DFT results

| Compound | Space group | Theory | Result |
|---|---|---|---|
| FeTiTaO$_6$ | No. 102 | HSE06 | calculated E$_g$ 3.4 eV |
| ZrTaAs | No. 62 | r²SCAN | reflectance at 450 nm 50 %; reflectance at 550 nm 54 %; reflectance at 633 nm 54 %; reflectance at 650 nm 54 % |
| Zn2PdO4 | Imma | r²SCAN | stiffness matrix element C$_{11}$ 231 GPa; stiffness matrix element C$_{12}$ 106 GPa; stiffness matrix element C$_{13}$ 137 GPa; stiffness matrix element C$_{22}$ 309 GPa; stiffness matrix element C$_{23}$ 140 GPa; stiffness matrix element C$_{33}$ 220 GPa |
| Pd$_4$Cu$_4$Au | No. 139 | r²SCAN | reflectance at 450 nm 55 %; reflectance at 550 nm 62 %; reflectance at 633 nm 67 %; reflectance at 650 nm 67 % |
| TlAc(BO$_3$)$_2$ | No. 15 | r²SCAN | electron DOS mass m$_{de}$ 0.49 m0; effective DOS N$_c$ (T = 300 K) 8.7e+18 cm⁻³; energy separation to the next conduction band 1.59 eV; m$_h$* 2.9 m0; hole density-of-states effective mass 4.9 m0; effective DOS N$_v$ (T = 300 K) 2.7e+20 cm⁻³ |
| Y$_2$CoNiGe$_4$ | No. 38 | r²SCAN | stiffness matrix element C$_{44}$ 44.2 GPa; stiffness matrix element C$_{55}$ 57.2 GPa; stiffness matrix element C$_{66}$ 44.0 GPa |
| Sc$_5$Ni$_2$In$_4$ | No. 55 | r²SCAN | net magnetization 0.0 μB per atom |
| CaPbMo$_2$O$_8$ | No. 164 | r²SCAN | mean net atomic charge of Ca from Bader analysis 1.67 e; mean net atomic charge of Pb from Bader analysis 1.54 e; mean net atomic charge of Mo from Bader analysis 2.71 e; mean net atomic charge of O from Bader analysis -1.08 e |
| Pr2MgIrO6 | P21/c | r²SCAN | fully spin-polarised energy range at the top of the valence band 0.12 eV; opposite-spin CBM relative to the overall CBM 2.68 eV |
| Ca$_6$Pd$_5$Ag | No. 65 | r²SCAN | L* 86; color coordinate a* 3; color parameter b* 16; CIELAB chroma C* 16 |
| Ca$_2$Pt$_3$Si | No. 194 | r²SCAN | L* 78; color coordinate a* -1; color parameter b* 9; CIELAB chroma C* 9 |
| Y8InAl2 | Immm | r²SCAN | electron occupation of the 4d subshell per yttrium atom 2.0; occupied Y 4d band centre relative to E$_F$ -1.16 eV; electron occupation of the 5s subshell per indium atom 1.1; occupied In 5s band centre relative to E$_F$ -5.66 eV; electron occupation of the 5p subshell per indium atom 2.6; occupied In 5p band centre relative to E$_F$ -1.66 eV |